TiRh3 (space group Pm-3m), -1.5% uniaxial strain along [111] | HSE06 (remark: without LO-TO splitting) | ω_max(Γ) 246 cm-1
monoclinic arsenic triselenide (space group C2/m), -0.5% uniaxial strain parallel to [010] | r²SCAN+D3(BJ) (remark: without LO-TO splitting) | ω_max(Γ) 253 cm-1
tetragonal ordered Hf0.5Ti1.5Ge (space group I4mm) | r2SCAN (remark: without LO-TO splitting) | ω_max(Γ) 333 cm-1
orthorhombic InAlS3 (space group Cmc2_1) | rVV10 (remark: without LO-TO splitting) | ω_max(Γ) 455 cm-1
cubic RbTcF6 (space group Fm-3m), +2% isotropic strain within the (110) plane | PBEsol (remark: without LO-TO splitting) | ω_max(Γ) 657 cm-1
chalcopyrite MgSiAs2 (space group I-42d), +1.6% biaxial strain in the (100) plane | PBEsol (remark: without LO-TO splitting) | ω_max(Γ) 382 cm-1
monoclinic Rb2CdThSe4 (space group P2/m) | PBEsol (remark: without LO-TO splitting) | ω_max(Γ) 174 cm-1
monoclinic K2PdO3 (space group C2/m) | SevenNet-0 (machine-learned potential) (remark: without LO-TO splitting) | ω_max(Γ) 454 cm-1
rhombohedral In3Ga2P3Bi2 (space group R3m) | PBEsol (remark: without LO-TO splitting) | ω_max(Γ) 371 cm-1
hexagonal SrAg5 (space group P6/mmm) | r2SCAN (remark: without LO-TO splitting) | ω_max(Γ) 185 cm-1
Ga2AlNP2 (space group P3m1), +3% biaxial strain in the (0001) plane | r2SCAN (remark: without LO-TO splitting) | ω_max(Γ) 695 cm-1
Cs2PbCl4Br2 (space group I4/mmm) | r2SCAN (remark: without LO-TO splitting) | ω_max(Γ) 246 cm-1
rhombohedral CuGePSe (space group R3m) | PET-OMat-S (machine-learned potential) (remark: without LO-TO splitting) | ω_max(Γ) 345 cm-1
orthorhombic GaAl2P2N (space group Imm2) | PET-OMAD-S (machine-learned potential) (remark: without LO-TO splitting) | ω_max(Γ) 518 cm-1
tetragonal CaCrMnP2 (space group I-4m2), +3% isotropic strain within the (100) plane | PBEsol (remark: without LO-TO splitting) | ω_max(Γ) 411 cm-1
epsilon-tantalum nitride (space group P-62m), under 6 GPa pressure | PBEsol (remark: without LO-TO splitting) | ω_max(Γ) 726 cm-1